Simulation summary

Task: estimate the r²SCAN result for a nitrogen–silicon defect pair (N_{O}–Si_{Hf}) in monoclinic hafnium(IV) oxide (charge +3, on the O site with 3 Hf at 2.04 to 2.14 Å) (remark: such values missed their lab check, which had only other elements; the frozen core may make Hf's shifts 10 to 20% too large).
Answer: Hf 4f binding energy shift relative to defect-free bulk in the initial-state approximation (single atom 2.8 Å from the defect centre) 0.79 eV and Hf 4f binding energy shift relative to defect-free bulk in the initial-state approximation (single atom 3.5 Å from the defect centre) 0.72 eV

Q: What does r²SCAN give for an aluminum–fluorine defect pair (Al_{Zr}–F_{O}) in hafnium zirconate (space group #7) (polar orthorhombic phase, Hf and Zr in alternate (001) planes, charge 0, on the O site with 2 Zr at 2.04 to 2.16 Å and 1 Hf at 2.13 Å) (remark: such values missed their lab check, which had only other elements; the frozen core may make Hf's shifts 10 to 20% too large)?
A: The Hf 4f binding energy shift relative to defect-free bulk in the initial-state approximation (single atom 3.1 Å from the defect centre) is 0.22 eV and the Hf 4f binding energy shift relative to defect-free bulk in the initial-state approximation (single atom 3.7 Å from the defect centre) is -0.24 eV.